Simulation summary

We ran r2SCAN+rVV10 on delafossite PtCoO2(01-12) on an orthorhombic calcium sulfate (100) substrate and found that its shortest interatomic distance across the interface is 2.00 Å and its interfacial dipole is -0.07 eV.
When Fm-3m ScSe(100) on Fmmm Rb2P3(011) is calculated with r2SCAN+rVV10, the shortest interatomic distance across the interface is 2.61 Å and the interfacial dipole is 1.52 eV.
We ran r2SCAN+rVV10 on cubic hafnium nitride (100) on a tetragonal lithium hydroxide (001) substrate and found that its shortest interatomic distance across the interface is 1.79 Å and its interfacial dipole is 2.13 eV.
When fcc rhodium(100) on an orthorhombic silver(III) oxide (010) substrate is calculated with r2SCAN+rVV10, the shortest interatomic distance across the interface is 1.97 Å and the interfacial dipole is -1.09 eV.
We ran r2SCAN+rVV10 on hexagonal AuSn(10-10) on a tetragonal zinc silicon arsenide (100) substrate and found that its shortest interatomic distance across the interface is 2.56 Å and its interfacial dipole is -0.54 eV.
When P63/mmc Cd(10-10) on I-42d ZnGeP2(101) is calculated with r2SCAN+rVV10, the shortest interatomic distance across the interface is 2.58 Å and the interfacial dipole is -0.53 eV.
When orthorhombic zirconium monosilicide (001) on a tetragonal barium trisulfide (101) substrate is calculated with r2SCAN+rVV10, the shortest interatomic distance across the interface is 2.16 Å and the interfacial dipole is -0.01 eV.
When Pm-3m RuAl(111) on P-3m1 CaZn2P2(0001) is calculated with r2SCAN+rVV10, the shortest interatomic distance across the interface is 2.45 Å and the interfacial dipole is 0.25 eV.
We ran r2SCAN+rVV10 on hexagonal tantalum diboride (10-12) on a stannite Cu2CdGeTe4(001) substrate and found that its shortest interatomic distance across the interface is 2.15 Å and its interfacial dipole is -0.62 eV.
When cubic lanthanum oxide (110) on a cubic copper tantalum sulfide (110) substrate is calculated with r2SCAN+rVV10, the shortest interatomic distance across the interface is 1.87 Å.
When P63/mmc PtSb(10-10) on R-3m YOF(0001) is calculated with r2SCAN+rVV10, the shortest interatomic distance across the interface is 3.06 Å and the interfacial dipole is 0.01 eV.
We ran r2SCAN+rVV10 on cubic iron(100) on a rock-salt magnesium oxide (100) substrate and found that its shortest interatomic distance across the interface is 2.10 Å and its interfacial dipole is 1.88 eV.
We ran r2SCAN+rVV10 on R-3m Bi4Se3(0001) on Cmce Bi2TeO6(111) and found that its shortest interatomic distance across the interface is 2.08 Å and its interfacial dipole is -0.13 eV.
We ran r2SCAN+rVV10 on AlB2-type yttrium disilicide (10-11) on an orthorhombic lanthanum ferrite (100) substrate and found that its shortest interatomic distance across the interface is 1.71 Å and its interfacial dipole is 0.11 eV.
When cubic thorium mononitride (110) on a β-BaB2O4(11-20) substrate is calculated with r2SCAN+rVV10, the shortest interatomic distance across the interface is 2.48 Å and the interfacial dipole is 1.94 eV.
When rutile iridium oxide (100) on a rhombohedral RbTbS2(10-14) substrate is calculated with r2SCAN+rVV10, the shortest interatomic distance across the interface is 2.16 Å and the interfacial dipole is 2.08 eV.
We ran r2SCAN+rVV10 on cubic LuPd(111) on a monoclinic arsenic telluride (100) substrate and found that its shortest interatomic distance across the interface is 2.52 Å and its interfacial dipole is -1.48 eV.
We ran r2SCAN+rVV10 on hexagonal Ti2AlC(0001) on a monoclinic lanthanum niobate (110) substrate and found that its shortest interatomic distance across the interface is 1.98 Å and its interfacial dipole is 3.66 eV.
When monoclinic hafnium tritelluride (001) on a monoclinic xenon tetrafluoride (10-2) substrate is calculated with r2SCAN+rVV10, the shortest interatomic distance across the interface is 3.33 Å and the interfacial dipole is -0.63 eV.
When B2 PrMg(110) on a rhombohedral barium titanate (11-20) substrate is calculated with r2SCAN+rVV10, the shortest interatomic distance across the interface is 2.08 Å and the interfacial dipole is -0.14 eV.
When Cmcm CaAg(001) on P213 RuSi(110) is calculated with r2SCAN+rVV10, the shortest interatomic distance across the interface is 2.55 Å and the interfacial dipole is -2.12 eV.
We ran r2SCAN+rVV10 on cubic cobalt disilicide (110) on an orthorhombic barium titanate (100) substrate and found that its shortest interatomic distance across the interface is 1.72 Å and its interfacial dipole is 0.73 eV.
We ran r2SCAN+rVV10 on P4132 Ta3Al2C(100) on C2/c LaNbO4(110) and found that its shortest interatomic distance across the interface is 1.84 Å and its interfacial dipole is 2.46 eV.
When orthorhombic yttrium monosilicide (010) on a hexagonal chromium disilicide (10-10) substrate is calculated with r2SCAN+rVV10, the shortest interatomic distance across the interface is 2.39 Å.
We ran r2SCAN+rVV10 on tetragonal MnIr(101) on a zircon-type NbBO4(110) substrate and found that its shortest interatomic distance across the interface is 1.91 Å.
When fluorite-type nickel disilicide (111) on a cubic rubidium bromide (100) substrate is calculated with r2SCAN+rVV10, the shortest interatomic distance across the interface is 3.38 Å and the interfacial dipole is 0.72 eV.
We ran r2SCAN+rVV10 on tetragonal BaNb4O6(001) on an orthorhombic ruthenium diarsenide (101) substrate and found that its shortest interatomic distance across the interface is 2.49 Å and its interfacial dipole is -1.00 eV.
We ran r2SCAN+rVV10 on cubic LaMg2(111) on an α-B6O(0001) substrate and found that its shortest interatomic distance across the interface is 2.32 Å and its interfacial dipole is -1.49 eV.
We ran r2SCAN+rVV10 on body-centered tetragonal indium(101) on a tetragonal copper indium diselenide (101) substrate and found that its shortest interatomic distance across the interface is 2.77 Å and its interfacial dipole is -0.91 eV.
We ran r2SCAN+rVV10 on hexagonal hafnium diboride (10-11) on a rhombohedral zinc carbonate (10-14) substrate and found that its shortest interatomic distance across the interface is 1.53 Å and its interfacial dipole is -0.30 eV.
We ran r2SCAN+rVV10 on I41/amd YSi2(101) on I4/mmm Tb2O2Te(102) and found that its shortest interatomic distance across the interface is 1.84 Å and its interfacial dipole is 0.44 eV.
When orthorhombic titanium monosilicide (210) on a tetragonal Zr3GeO8(001) substrate is calculated with r2SCAN+rVV10, the shortest interatomic distance across the interface is 1.93 Å and the interfacial dipole is -0.14 eV.